DFT results

hcp Mg (space group P6₃/mmc); r²SCAN; elastic constant C33: 75.6 GPa; elastic constant C44: 22.7 GPa; elastic constant C66: 19.7 GPa [experimental value: C33 61.5 GPa (single crystal), C44 16.6 GPa (single crystal, 298 K, adiabatic), C66 16.9 GPa (hexagonal, single crystal, 298 K)]
rock-salt ZrC (space group Fm-3m); PBE+D3; elastic constant C33: 497 GPa; elastic constant C44: 155 GPa; elastic constant C66: 155 GPa [experimental value: C44 160 GPa (rock salt (B1))]
zinc-blende CdSe; RPBE; elastic constant C33: 50.8 GPa; elastic constant C44: 21.0 GPa; elastic constant C66: 21.0 GPa
NaCrSi₂O₆ (space group C2/c); r2SCANh; elastic constant C33: 313 GPa; elastic constant C44: 77.6 GPa; elastic constant C66: 106 GPa
ReB₄ (space group P6₃/mmc); PBE+D3; elastic constant C33: 1049 GPa; elastic constant C44: 187 GPa; elastic constant C66: 232 GPa
antifluorite Mg₂Pb; revPBE+D3; elastic constant C33: 72.3 GPa; elastic constant C44: 31.4 GPa; elastic constant C66: 31.4 GPa [experimental value: C44 30.9 GPa]
Ni₃Si (space group Pm3̄m); PBE+D3; elastic constant C33: 343 GPa; elastic constant C44: 150 GPa; elastic constant C66: 150 GPa
cubic Na₂S; revPBE+D3; elastic constant C33: 56.2 GPa; elastic constant C44: 18.9 GPa; elastic constant C66: 18.9 GPa [experimental value: C44 21.3 GPa (antifluorite)]
body-centered cubic V; rev-vdW-DF2; elastic constant C33: 274 GPa; elastic constant C44: 14.5 GPa; elastic constant C66: 14.5 GPa [experimental value: C44 43.2 GPa (bcc, 298 K)]
paraelectric CsH₂PO₄; revTPSS; elastic constant C33: 26.2 GPa; elastic constant C44: 9.9 GPa; elastic constant C66: 4.8 GPa
NaVSi2O6 (space group C2/c); r2SCAN0; elastic constant C33: 308 GPa; elastic constant C44: 74.8 GPa; elastic constant C66: 106 GPa
Ti2InC (space group P63/mmc); PBE0; elastic constant C33: 284 GPa; elastic constant C44: 99.3 GPa; elastic constant C66: 123 GPa